Within r2SCAN+rVV10, Ag4SbSe4 (C2/m) is found to have a bulk modulus of 22 GPa.
CoNiCu2 (R3m) was studied in r2SCAN with spin–orbit coupling, where its spin magnetisation equals 0.65 T.
Within r²SCAN, Pd3InO6 (Cmmm) is found to have an electrons per atom (filled shells, O 2p) of 4.8 and a band centre from the Fermi level (filled shells, O 2p) of -4.91 eV.
Within r2SCAN+rVV10, C6H8N4O4 (Cc) is found to have a mean Bader basin volume (C) of 9.2 Å³, a mean Bader basin volume (H) of 3.7 Å³, a mean Bader basin volume (O) of 15.4 Å³ and a mean Bader basin volume (N) of 11.1 Å³.